First-principles data

r2SCAN run on Zr diffusion along the coincidence interface of Cu(111) with Al-terminated α-Al2O3(0001), matched at 13:4 surface cells, rotated by 13.9°, Al2O3 strained by -4.2% and -4.2% (remark: this method missed its lab check; an idealized interface; metastable, as the host can rebuild around the defect; the cell's two interfaces act on each other across the thin layer) finished: energy of the Zr interstitial or interstitialcy above the most stable state of Zr there = 1.34 eV